crystal; symmetry; case; theory; result
InAu₂La; P6₃/mmc, no. 194; gold-197 Mössbauer spectra; r2SCAN; "gold quadrupole splitting Δ 0.11 mm/s; electric field gradient V_zz at Au 1.05 ×10²¹ V/m²; (V_xx − V_yy)/V_zz at the Au site 0.00"
AuCs₂O₂; I4/mmm, no. 139; -; r2SCAN+rVV10; "(V_xx − V_yy)/V_zz at the Cs site 0.03; frequency of the uppermost Cs NQR line 0.111 MHz; electric field gradient V_zz at Au -61.9 ×10²¹ V/m²; (V_xx − V_yy)/V_zz at the Au site 0.63"
CsOsWO6; Imma; -; r2SCAN; "electric field gradient V_zz at Os -15.4 ×10²¹ V/m²; (V_xx − V_yy)/V_zz at the Os site 0.14"
ScLuO₃; P6₃/mmc, no. 194; holes; HSE06 with spin–orbit coupling; "900 K Seebeck coefficient when doped to 1e+18 carriers per cubic centimeter 798 μV K⁻¹; 900 K Seebeck coefficient when doped to 1e+19 carriers per cubic centimeter 600 μV K⁻¹; 900 K Seebeck coefficient when doped to 1e+20 carriers per cubic centimeter 403 μV K⁻¹; 900 K Seebeck coefficient when doped to 1e+21 carriers per cubic centimeter 218 μV K⁻¹"